DFT results

Ta2Au in C2/m was studied in r²SCAN-L, where its mean density of states in a window of roughly ±0.2 eV centred on EF equals 0.814 states/eV per atom.